Computed values

strontium zirconium oxide (P4mm, no. 99), pressurized to 5 GPa
functional: DFT-PBE
enthalpy relative to the Pm-3m structure: -1.33 meV/atom

orthorhombic strontium stannate (Pnma, no. 62), pressurized to 2.5 GPa
functional: DFT-PBEsol
enthalpy relative to the Pm-3m structure: -50.95 meV/atom

bcc tin (Im-3m, no. 229), pressurized to 0.5 GPa
functional: WC+SOC
remark: doubtful: it includes the strain energy of another functional's geometry
enthalpy relative to the Pm-3m structure: -26.50 meV/atom

lanthanum aluminum oxide (I4/mcm, no. 140), pressurized to 9 GPa
functional: SevenNet-l3i5 (machine-learned potential)
enthalpy relative to the Pm-3m structure: -3.09 meV/atom